DFT results

gallium mononitride (GaN), interstitial iron atom, charge +1, spin 3/2, about C3v symmetry, nucleus: Ga with 4 N at 1.86 to 2.09 Å and 1 Fe at 2.29 Å, 2.29 Å from the atom with the most spin, mean of 3 alike
functional: HSE
remark: the isotropic part lacks core polarization
Fermi contact term for ⁶⁹Ga: -35.2 MHz
axial hyperfine coupling constant b of ⁶⁹Ga (with A∥ = a + 2b): 0.53 MHz